CuAu-ordered InGaP₂ by SevenNet-l3i5 (machine-learned potential) => Voigt–Reuss–Hill shear modulus 37.84 GPa, VRH Young's modulus 94.46 GPa, C11 116.8 GPa, C12 27.05 GPa, C13 43.08 GPa, C33 102.5 GPa
In₂AlPAs₂ in Imm2 by PET-MAD-S 1.6 (machine-learned potential) => Voigt–Reuss–Hill shear modulus 31.71 GPa, VRH Young's modulus 81.52 GPa